Computed values

| Compound | Space group | System | Method | Remark | ΔE_sub [eV] |
|---|---|---|---|---|---|
| MgCdSn2P4 | I-4 | Ag substituting for Cd, 1 in 4 | DFT (LDA) | doubtful: it includes the strain energy of another functional's geometry | 1.1 |
| AlB2-type MgB2 | P6/mmm | Al substituting for B, 1 in 16 | DFT (PBE) | doubtful: it includes the strain energy of another functional's geometry | 2.6 |
| Zr₃NbC₄ | #166 | point defect S_{C} (next to 6 Zr), substitution level 1/16 | PET-MAD-S 1.6 (machine-learned potential) | - | -1.1 |
| NbMoCo₄ | #216 | point defect Sc_{Nb}, substitution level 1/4 | DFT (PBEsol) | - | -0.1 |
| ordered Zr₀.₅Ti₀.₅Te₂ | #10 | point defect Hf_{Ti}, substitution level 1/4 | PBE+D3(BJ) | - | -0.4 |
| Ga₂AlAs₃ | #44 | point defect Ge_{Ga}, substitution level 1/10 | DFT (LDA) | doubtful: it includes the strain energy of another functional's geometry | 1.5 |
| MgGePb₂N₄ | #82 | point defect Li_{Ge}, substitution level 1/4 | r2SCAN+D3(BJ) | doubtful: it includes the strain energy of another functional's geometry | 1.1 |
| ordered AcOBr₀.₅Cl₀.₅ | #99 | point defect I_{Cl}, substitution level 1/4 | r2SCAN+D3(BJ)-ATM | doubtful: it includes the strain energy of another functional's geometry | 1.4 |
| Mo₃ReS₈ | #25 | point defect Bi_{Mo} (site 1 of 3), substitution level 1/6 | DFT (PBEsol) | doubtful: it includes the strain energy of another functional's geometry | 6.2 |
| B20 cobalt monosilicide | - | point defect Ni_{Co}, substitution level 1/16 | DFT (PBEsol) | - | 0.2 |
| Sc₃BIn | #166 | point defect Ga_{B}, substitution level 1/7 | DFT (r2SCAN) | - | 1.4 |
| ordered SnS₁.₅Te₀.₅ | #156 | point defect As_{S} (site 2 of 3), substitution level 1/12 | rev-vdW-DF2 | - | 1.3 |
| ordered WGe₀.₅Si₁.₅ | #10 | point defect Zn_{Ge}, substitution level 1/4 | PET-MAD-S 1.6 (machine-learned potential) | - | 0.1 |
| Si2CGe | Pmm2 | B substituting for Si (next to 2 Ge and 2 Si), 1 in 16 | DFT (PBEsol) | - | -0.7 |
| Zr₂Rh | #140 | point defect Au_{Rh}, substitution level 1/8 | PET-OMat-S (machine-learned potential) | - | 0.4 |
| δ-titanium hydride | #225 | point defect W_{Ti}, substitution level 1/16 | revTPSS | doubtful: it includes the strain energy of another functional's geometry | 2.6 |
| ordered W₀.₂₅Mo₀.₇₅Se₀.₅Te₁.₅ | #44 | point defect Sb_{Se}, substitution level 1/4 | r2SCAN+rVV10 | doubtful: it includes the strain energy of another functional's geometry | 1.8 |
| Hf3ZrS7Se | P1 | V substituting for Hf (site 2 of 3), 1 in 6 | PBE+D3(BJ) | - | 2.9 |
| ordered Zr₀.₅Ti₀.₅O₂ | #26 | point defect Cl_{O} (next to 1 Ti and 2 Zr), substitution level 1/16 | DFT (r2SCAN) | - | 3.2 |
| InAl2As3 | P3m1 | Mg substituting for Al (site 1 of 2), under -1% of biaxial strain in the (0001) plane ({111} on the underlying cubic axes), 1 in 8 | LAK | doubtful: it includes the strain energy of another functional's geometry | 0.7 |
| Mg₂PdAg | #123 | point defect Li_{Ag}, substitution level 1/8 | vdW-DF2 | doubtful: it includes the strain energy of another functional's geometry | 0.2 |
| SnWS3Se | P3m1 | Br substituting for Se, 1 in 4 | r2SCAN+D3(BJ) | - | 1.1 |
| Hf3ZrN4 | P4/mmm | Mo substituting for Zr, 1 in 4 | DFT (PBE) | - | 3.0 |
| GdCo₅ | #191 | point defect Y_{Gd}, substitution level 1/6 | DFT (PBEsol) | not the ground state | -0.2 |